{"compound": "RhNiAgIn3", "space_group": "Amm2", "system": "(001) plane strained biaxially by +2%", "method": "BEEF-vdW", "remark": "doubtful", "energy relative to the unstrained cell [meV/atom]": 5.965}
{"compound": "In2Si2O7", "space_group": "Fd-3m", "system": "+3.6% shear, axes [001] and [110]", "method": "r2SCAN", "energy relative to the unstrained cell [meV/atom]": 3.434, "shear stress [GPa]": 3.192}
{"compound": "tetragonal BaTiO3", "space_group": "P4mm", "system": "-1.2% uniaxial strain along [110]", "method": "vdW-DF-C09", "energy relative to the unstrained cell [meV/atom]": 1.758, "uniaxial stress, positive in tension [GPa]": -3.635}
{"compound": "Mn2Fe9Co", "space_group": "P-6m2", "system": "-4.5% axial strain along [0001] at fixed cross-section", "method": "PET-OMat-S (machine-learned potential)", "energy relative to the unstrained cell [meV/atom]": 33.72, "uniaxial stress, positive in tension [GPa]": -25.77}
{"compound": "FeCoPt5", "space_group": "R3m", "system": "+1.5% axial strain along [0001] at fixed cross-section", "method": "SevenNet-l3i5 (machine-learned potential)", "energy relative to the unstrained cell [meV/atom]": 2.263, "uniaxial stress, positive in tension [GPa]": 3.201}
{"compound": "3R graphite (C)", "system": "+1.5% axial strain along [11-20] at fixed cross-section", "method": "vdW-DF2", "energy relative to the unstrained cell [meV/atom]": 6.137, "uniaxial stress, positive in tension [GPa]": 14.02}
{"compound": "Mg6Pd2AlGa", "space_group": "Pmm2", "system": "uniaxial [010] strain of -1%", "method": "SevenNet-0 (machine-learned potential)", "remark": "doubtful: it relaxed to a cell whose proportions differ from the given one's by over 8%", "energy relative to the unstrained cell [meV/atom]": 0.255, "uniaxial stress, positive in tension [GPa]": -0.419}
{"compound": "CaInF6", "space_group": "Fm-3m", "system": "(001) plane strained biaxially by +1.5%", "method": "r2SCAN", "remark": "doubtful", "energy relative to the unstrained cell [meV/atom]": 2.954}